Calculated properties

Compound & Space group & System & Functional & Remark & Result \\
\hline
Ag2 Cd1 S1 Se3 Si1 & #8 & - & an optimally tuned hybrid (PBE-based) & - & tuned share of exact exchange at short range 32.5 %; spread of the Wannier function that it's tuned on 2.40 Å² \\
Cu2Ti3O8 & C2/m & - & derived from displacements and Berry phases for the dielectric response (r²SCAN+U) & - & lowest polar vibration 108 cm⁻¹ \\
As1 Co6 Mn5 & #65 & (132) face & r²SCAN & - & surface energy 2.2 J/m2 \\
AuVO4 & P-1 & - & r²SCAN+U & - & net moment 0.0 μB/atom \\
C5 Hf8 & #166 & - & G0W0 from r²SCAN & - & lifetime of electrons at 2 eV by G0W0 6.0 fs; inelastic mean free path of electrons at 2 eV by G0W0 1.7 nm; inelastic mean free path of electrons at 5 eV by G0W0 0.7 nm; lifetime of holes at 2 eV by G0W0 7.3 fs; inelastic mean free path of holes at 2 eV by G0W0 1.5 nm \\
Al1 O6 Y3 & #36 & - & r²SCAN & - & net moment 0.0 μB/atom \\
Mo2O5 & I-4 & - & r²SCAN+U & - & volume 14 Å³/atom \\
Be2 Se3 Zn1 & #9 & - & r²SCAN+rVV10 & - & density 4.74 g/cm³; energy above competing phases 12 meV/atom; cohesive energy 3.82 eV/atom \\
CaMn4Al8 & I4/mmm & - & r²SCAN & - & volume 16 Å³/atom \\
Bi4 Ga1 Te7 & #164 & - & r²SCAN+rVV10, from the Fermi surface & - & mean plasma frequency 1.16 eV \\
Ag1 As1 Hg1 O4 & #43 & - & r²SCAN & - & energy of formation -0.9 eV/atom \\
NbVInC & P63mc & - & r²SCAN & - & density 7.71 g/cm³; energy above competing phases 19 meV/atom; cohesive energy 5.74 eV/atom; states at Fermi level 0.40 per eV per atom \\
Mn1 Ni2 & #141 & - & Meep, on r²SCAN & - & wire-grid extinction ratio at 248 nm 23.3 dB; wire-grid transmittance at 248 nm 46 % \\
CdZnPb2As4 & I-4 & - & r²SCAN+rVV10 & - & density 6.65 g/cm³; energy above competing phases 104 meV/atom; cohesive energy 2.74 eV/atom; states at Fermi level 0.022 per eV per atom \\
Ru2 Sc1 Zr1 & #225 & gap: HSE06, wavelength: 365, period: 100, width: 30, height: 200 & Meep, on r²SCAN & a lower bound & wire-grid extinction ratio at 365 nm 67.1 dB \\
Ag1 As1 O2 & #61 & - & r²SCAN & - & volume 17 Å³/atom \\